Computed values

## HfZr₃O₈ (space group P-4m2), -2.4% biaxial strain in the (001) plane, other dimensions held
PBEsol results
mean electron mass: 0.86 electron masses

## InSbI6 (space group R3)
vdW-DF-cx results
mean electron mass: 0.88 electron masses

## BaAl2HfO6 (space group P4/mmm), at 5 GPa
revTPSS results
mean electron mass: 0.51 electron masses

## GaScO₃ (space group C2/m)
LDA results
mean electron mass: 1.08 electron masses

## YGaAl₄N₆ (space group Cm), +3% biaxial strain in the (100) plane
PBE results
mean electron mass: 0.26 electron masses

## K4SnTe4 (space group P-43m)
PBEsol results
remark: doubtful
mean electron mass: 0.43 electron masses

## Cd₂BeSSe₂ (space group I-4m2)
LDA results
mean electron mass: 0.11 electron masses

## HfZrGe₂O₈ (space group P2)
TPSS results
mean electron mass: 0.46 electron masses